DFT results

## Bi2IrO6 [Pc], (010) surface, ending in O over O and O
r2SCAN results
out-of-plane displacement of outer oxygen atoms (positive away from the slab centre): 0.19 Å

## C8H12Li2N2O13 [P21/m], (10-1) slab, top layer LiO2, then H6O2
r2SCAN+rVV10 results
out-of-plane displacement of outer oxygen atoms (positive away from the slab centre): -0.24 Å
out-of-plane displacement of outer lithium atoms (positive away from the slab centre): -0.25 Å

## Mg6Sc2Y [P6/mmm], (11-20) slab, top layer 3 Mg, then YSc2
r2SCAN results
out-of-plane displacement of outer magnesium atoms (positive away from the slab centre): 0.01 Å

## ThCr2Si2-type As2BaRu2, (103) slab, top layer Ru, then As
r2SCAN results
out-of-plane displacement of outer ruthenium atoms (positive away from the slab centre): -0.20 Å

## AlCrMgO4 spinel [Imma], (013) slab, top layer a half-occupied layer of Cr, then 2 O
r2SCAN+U results
out-of-plane displacement of outer chromium atoms (positive away from the slab centre): -0.15 Å

## As2Mo [C2/m], (10-1) slab, top layer As, then As and Mo
r2SCAN results
out-of-plane displacement of outer arsenic atoms (positive away from the slab centre): -0.13 Å

## NbIr3 [Pm-3m], (111) surface, ending in NbIr3 over NbIr3
r2SCAN results
out-of-plane displacement of outer niobium atoms (positive away from the slab centre): -0.07 Å
out-of-plane displacement of outer iridium atoms (positive away from the slab centre): -0.07 Å

## CCr3Ga [Pm-3m], (110) slab, top layer a half-occupied layer of Cr, then CrGaC
r2SCAN results
out-of-plane displacement of outer chromium atoms (positive away from the slab centre): -0.15 Å

## LaO4Pd2 [I41/a], (001) slab, top layer a half-occupied layer of La, then 2 O
r2SCAN results
out-of-plane displacement of outer lanthanum atoms (positive away from the slab centre): -0.26 Å

## AgAsSeS [Pm], (010) surface, ending in half a plane of AsS over AgSe
r2SCAN results
out-of-plane displacement of outer arsenic atoms (positive away from the slab centre): -0.33 Å
out-of-plane displacement of outer sulfur atoms (positive away from the slab centre): -0.33 Å

## dolerophanite (Cu2O5S), (10-1) slab, top layer O, then O and Cu
r2SCAN results
out-of-plane displacement of outer oxygen atoms (positive away from the slab centre): 0.00 Å

## K2SnCl4·H2O [Pnma], (100) slab, top layer 2 Cl, then H, Sn, HO and 2 K
r2SCAN results
out-of-plane displacement of outer chlorine atoms (positive away from the slab centre): -0.03 Å

## Ruddlesden-Popper Ba2O4Zr [I4/mmm], (110) slab, top layer a half-occupied layer of O, then Ba2ZrO2
r2SCAN results
out-of-plane displacement of outer oxygen atoms (positive away from the slab centre): -0.41 Å

## Ca2NiSn2 [C2/m], (010) surface, ending in Ca2NiSn2 over Ca2NiSn2
r2SCAN results
out-of-plane displacement of outer nickel atoms (positive away from the slab centre): -0.24 Å

## CaMg2N2 [P-3m1], (0001) slab, top layer Mg, then N
r2SCAN results
out-of-plane displacement of outer magnesium atoms (positive away from the slab centre): 0.00 Å

## C2FeSc [P4/nmm], (001) slab, top layer ScC, then C
r2SCAN results
out-of-plane displacement of outer scandium atoms (positive away from the slab centre): -0.14 Å
out-of-plane displacement of outer carbon atoms (positive away from the slab centre): 0.01 Å

## Ca2ScHfBi4 [P2/m], (100) surface, ending in half a plane of CaSc over Bi
r2SCAN+rVV10 results
out-of-plane displacement of outer scandium atoms (positive away from the slab centre): -0.64 Å
out-of-plane displacement of outer calcium atoms (positive away from the slab centre): -0.49 Å

## Dy2Mo2O7 [I41/a], (100) slab, top layer a half-occupied layer of O, then a half-occupied layer of DyMo, a half-occupied layer of O and DyMoO3
r2SCAN+U results
out-of-plane displacement of outer oxygen atoms (positive away from the slab centre): -0.16 Å

## Ta3As [C2/c], (20-1) surface, ending in Ta over As
r2SCAN results
out-of-plane displacement of outer tantalum atoms (positive away from the slab centre): -0.45 Å

## Mg2Te3O8 [C2/c], (001) surface, ending in O over Te
r2SCAN results
out-of-plane displacement of outer oxygen atoms (positive away from the slab centre): -0.02 Å

## Hf5TiN6 [C2/m], (001) surface, ending in half a plane of Hf over 3 N
r2SCAN results
out-of-plane displacement of outer hafnium atoms (positive away from the slab centre): -0.21 Å

## Ba2SrRuO6 [I4/m], (101) surface, ending in half a plane of Sr over O
r2SCAN results
out-of-plane displacement of outer strontium atoms (positive away from the slab centre): -0.07 Å

## Fe4Mn3O24V6 [P-1], (001) slab, top layer a half-occupied layer of O, then Fe
r2SCAN+U results
out-of-plane displacement of outer oxygen atoms (positive away from the slab centre): -0.03 Å

## Y2Ti2O7 [C2/m], (010) surface, ending in Y over 2 O
r2SCAN results
out-of-plane displacement of outer yttrium atoms (positive away from the slab centre): -0.24 Å

## AgCF3O3S [R-3], (10-11) slab, top layer F, then O (out of AgO), F, C (out of CF), S, O, F (out of CF), O, Ag (out of AgO) and F
r2SCAN+rVV10 results
out-of-plane displacement of outer fluorine atoms (positive away from the slab centre): -0.52 Å

## CaP2Zn2 [P-3m1], (10-12) slab, top layer a half-occupied layer of Ca, then Zn
r2SCAN results
out-of-plane displacement of outer calcium atoms (positive away from the slab centre): -0.13 Å

## L12 ScGa3 [Pm-3m], (111) surface, ending in ScGa3 over ScGa3
r2SCAN results
out-of-plane displacement of outer scandium atoms (positive away from the slab centre): -0.07 Å
out-of-plane displacement of outer gallium atoms (positive away from the slab centre): 0.21 Å

## BrO2U [Cmcm], (010) slab, top layer Br, then UO
r2SCAN+rVV10 results
out-of-plane displacement of outer bromine atoms (positive away from the slab centre): 0.01 Å

## O12Si5Tl4 [C2/c], (11-1) slab, top layer Tl (out of TlSi), then O, O, 2 O, Si (out of TlSi) and Tl
r2SCAN results
out-of-plane displacement of outer thallium atoms (positive away from the slab centre): -0.10 Å

## Al3Pt2 [P-3m1], (0001) slab, top layer Al, then Pt
r2SCAN results
out-of-plane displacement of outer aluminum atoms (positive away from the slab centre): -0.10 Å

## Bi3S3Se [P21/m], (10-1) slab, top layer a half-occupied layer of Bi, then SeS2
r2SCAN+rVV10 results
out-of-plane displacement of outer bismuth atoms (positive away from the slab centre): 0.32 Å

## As2SSe2 [R-3m], (10-14) slab, top layer As, then Se
r2SCAN+rVV10 results
out-of-plane displacement of outer arsenic atoms (positive away from the slab centre): -0.36 Å